Simulation summary

Crystal & Symmetry & Case & Method & Result \\
\hline
Cs₃TaTe₄ & R3c, No. 161 & - & PBE & average volume per atom 50.2 A^3/atom \\
AlFe$_{4}$Si$_{8}$ & P4/mmm & double counting: fixed, kelvin: 600 & PBEsol+DMFT at 600 K with a fixed double counting & magnetic-ion character at the poorer band edge in DMFT, set to 0 if gapless or if a wide band determines the gap 0.0 % \\